Simulation summary

Formula	Symmetry	Theory	Remark	Energy of mixing from Na2PdH4 and Ag2PdH4 in the I4/mmm structure [meV/atom]
AgH₄NaPd	I4̄m2	PBEsol	doubtful: the cell and its end members may not have kept one structure	7.217